With r2SCAN, we obtain for Zr6CN5 (C2/m, #12) a density of 7.12 g/cm³, an energy above competing phases of 1 meV/atom, a cohesive energy of 7.29 eV/atom and a states at Fermi level of 0.27 per eV per atom.
Calculations on Ir with r2SCAN yield a density of 22.48 g/cm³, an energy above competing phases of -2 meV/atom, a cohesive energy of 7.10 eV/atom and a states at Fermi level of 0.87 per eV per atom. When it is measured, the density is 22.4 g/cm³ (fcc, 293 K) and the cohesive energy is 6.93 eV per atom.